{"compound": "low-density amorphous InGaZnO4 (5.53 g/cm³)", "system": "O atom (bonded to 2 In and 1 Ga; 3.69 Å from the defect) at interstitial H (charge -1; as a hydroxyl; nearest metals Zn at 2.4 Å, Zn at 2.6 Å, In at 2.8 Å, Zn at 3.2 Å and In at 3.3 Å)", "method": "HSE06 on r2SCAN geometries", "remark": "such values missed their lab check; a learned potential made the glass; metals trap two of the electrons, and in HSE06 such forms are almost never as stable as charge +1", "quadrupole coupling C_Q of ¹⁷O [MHz]": 5.85}